First-principles data

δ-CsPbI3 (Pnma) / PBE+D3(BJ) (remark: doubtful: it includes the strain energy of another functional's geometry) / structural energy difference relative to the Pm3̄m form: -72.82 meV/atom
orthorhombic Ca₄Bi₂PN (No. 38) / DFT (PBE) / volume per atom: 26.9 Å³/atom
tetragonal V₂Se₈I (No. 97) / PET-MAD-S 1.6 (machine-learned potential) / elastic tensor component C44: 2.36 GPa
hexagonal Nb₅N₆ (No. 193), under biaxial strain of -2% in the (112̄0) plane / DFT (PBEsol) / strain energy per atom: 16.91 meV/atom / average in-plane normal stress (+ tensile, − compressive): -12.47 GPa
CdZnSe2 (P3m1), -0.5% biaxial strain in the (0001) plane / PET-MAD-S 1.6 (machine-learned potential) / strain energy per atom: 0.391 meV/atom / average in-plane normal stress (+ tensile, − compressive): -0.477 GPa
tetragonal barium ferroniobate (No. 123) / LDA+U (remark: not the ground state; doubtful) / volume per atom: 13.1 Å³/atom
rhombohedral PbSnTe₃ (No. 160) / DFT (LDA) / density of states within about 0.2 eV of the Fermi energy: 0.543 states/eV per atom
trigonal ordered PbMgS₁.₅Se₀.₅ (No. 156) / DFT (PBEsol) / electron effective mass m*: 0.63 mₑ
LiNbO3-type magnesium titanium trioxide / DFT (PBEsol) / crystal density: 3.929 g/cm^3 / average nearest-neighbor distance: 1.890 Å / a: 5.068 Å / unit cell dimension c: 13.70 Å / average nearest-neighbor distance at the 6-coordinate Mg site: 2.093 Å; vs experimental value: a = 5.077, c = 13.716 Å (LiNbO3-type, quenched from 21 GPa and 1600 °C, measured at ambient pressure, powder X-ray diffraction); MgTiO3 (R-3): density 3.91 g/cm³ (298 K)
orthorhombic ordered W₀.₇₅Mo₀.₂₅O₃ (No. 25), under biaxial strain of -1.5% in the (001) plane / DFT (PBEsol) (remark: doubtful) / hole effective mass (harmonic mean over directions): 1.583 mₑ / strain energy per atom: 9.063 meV/atom
rhombohedral ordered AlSe₀.₅S₀.₅ (No. 160) / PBE+D3(BJ) / electron effective mass m*: 0.47 mₑ
trigonal Cd₃SeTe₂ (No. 156), at 1.5 GPa / PBE+D3 / volume per atom: 32.0 Å³/atom
SnSi4 (C2/m) / DFT (LDA) / density of states within about 0.2 eV of the Fermi energy: 0.199 states/eV per atom
tetragonal caesium tetrafluoroaluminate (No. 119) / DFT (PBEsol) / elastic tensor component C44: 6.96 GPa / ν (Hill average): 0.326 / polycrystalline P-wave velocity: 2.748 km/s / transverse wave speed cT in a polycrystalline solid: 1.397 km/s / Debye temperature ΘD from the average sound velocity: 174.2 K
KLaHfTiO6 (Pmm2), +2.4% biaxial strain in the (100) plane / r2SCANh / calculated Eg^dir: 4.110 eV
tetragonal NaScO₂ (No. 141) / vdW-DF / ΔHf: -3.04 eV atom⁻¹
SnPtS₂Se₂, isolated sheet, in-plane strain: +1.2%, biaxial / rVV10 (remark: doubtful) / IP: 6.10 eV
trigonal ordered Hf₁.₅Zr₀.₅NbN₃ (No. 156), under biaxial strain of +2.4% in the (0001) plane / DFT (PBE) / density of states within about 0.4 eV of the Fermi energy: 0.405 states/eV per atom / average in-plane normal stress (+ tensile, − compressive): 9.179 GPa
monoclinic ordered Sn₀.₅Ge₀.₅Sb₄S₇ (No. 10) / rev-vdW-DF2 / calculated band gap Eg: 0.28 eV
skutterudite EuRu₄P₁₂ / DFT (r2SCAN) / magnetization M: 0.40 Bohr magnetons per atom; vs experimental value: saturation moment per atom 0.253 μB (filled skutterudite, 5 K, at 5 T, only about 60% of Eu orders, impurity phases suspected)
rhombohedral MoSTe (No. 160), under biaxial strain of -2.4% in the (0001) plane, other dimensions fixed / PET-MAD-S 1.6+D3(BJ) (machine-learned potential) (remark: without LO-TO splitting) / highest phonon wavenumber at q = 0 (without LO–TO splitting): 404 cm⁻¹
MoP (P63/mmc) / DFT (r2SCAN) / ΔHf: -0.68 eV atom⁻¹
Ge2NF (Pmn21) / DFT (PBE) / hole effective mass (harmonic mean over directions): 0.717 mₑ
monoclinic PtNiCu₂ (No. 12), at 1.5 GPa / EAM (force field) / lowest zone-centre optic mode frequency (negative when imaginary): 99.35 cm⁻¹